First-principles data

At the r2SCAN+SOC level, In_Ge in Hf3Zr2Ge3 (P63/mcm) (1 out of 12) shows a density of states within about 0.4 eV of the Fermi energy of 0.486 states/eV per atom. At the PBEsol level, Pd_Ni (next to 10 Ni and 2 Rh) in RhNi7 (Fm-3m) (1 out of 28) shows a density of states within about 0.4 eV of the Fermi energy of 1.524 states/eV per atom, a spin polarization near the Fermi level of -52.17 %, a net spin magnetic moment per cell of 20.98 μ_B and a maximum local spin moment of 0.800 μ_B. At the PBEsol level, Co_Fe× (next to 2 Co and 6 Fe) in Fe8Co (I4/mmm) (27-atom supercell) shows a density of states within about 0.4 eV of the Fermi energy of 0.851 states/eV per atom, a spin polarization near the Fermi level of 16.13 %, a net spin magnetic moment per cell of 60.02 μ_B and a maximum local spin moment of 2.486 μ_B. At the HSE06 level, Fe_Y× (16-fold site) in Y3Fe7Si2 (C2/m) (36-atom supercell) shows a density of states within about 0.4 eV of the Fermi energy of 0.332 states/eV per atom, a spin polarization near the Fermi level of -14.49 %, a net spin magnetic moment per cell of 47.66 μ_B and a maximum local spin moment of 3.302 μ_B. At the MS2 level, Nb6Mo5Al (C2/m) shows a density of states within about 0.4 eV of the Fermi energy of 0.638 states/eV per atom. At the r2SCAN+rVV10+SOC level, a neutral Li interstitial in TaW2SnS8 (Imm2) (24-atom cell) (remark: doubtful: the cells may differ in a second way, such as a distortion that only some of them made, so their differences needn't come from the stated change) shows a density of states within about 0.4 eV of the Fermi energy of 0.221 states/eV per atom. According to r2SCAN+D3(BJ), Se_S× (next to 3 Sn) in TaSn2S2Se4 (P3m1) (36-atom supercell) has a density of states within about 0.4 eV of the Fermi energy of 0.237 states/eV per atom. According to r2SCAN+D3(BJ), Ti4MoSi3 (Cmmm) has a density of states within about 0.4 eV of the Fermi energy of 0.722 states/eV per atom. According to LDA, CrMn2Ni5 (I4/mmm) (remark: doubtful) has a density of states within about 0.4 eV of the Fermi energy of 1.130 states/eV per atom, a spin polarization near the Fermi level of 10.82 % and a maximum local spin moment of 2.567 μ_B. At the SOGGA level, O_i× in ScZr7 (Immm) (24-atom supercell) shows a density of states within about 0.4 eV of the Fermi energy of 1.008 states/eV per atom. At the r2SCAN+D3(BJ) level, HfZrSe2Te2 (Cm) shows a density of states within about 0.4 eV of the Fermi energy of 0.166 states/eV per atom. According to PBEsol, a neutral Se-on-Te antisite (site 4 of 5) in Sb4SeTe5 (Imm2) (30-atom cell) has a density of states within about 0.4 eV of the Fermi energy of 0.562 states/eV per atom. At the vdW-DF level, H_i× in TiPtSe3Te (P3m1) (24-atom supercell) shows a density of states within about 0.4 eV of the Fermi energy of 0.503 states/eV per atom. At the PBEsol level, Hf substituting for Ta in TaCu3Zn2 (P4/mmm) (1 in 4) shows a density of states within about 0.4 eV of the Fermi energy of 0.433 states/eV per atom. At the PBEsol level, TiCoGe (Pnma) shows a density of states within about 0.4 eV of the Fermi energy of 0.767 states/eV per atom. At the r2SCAN level, a neutral La vacancy (site 1 of 4) in La7Ir2Te2 (Imm2) (33-atom cell) shows a density of states within about 0.4 eV of the Fermi energy of 0.962 states/eV per atom.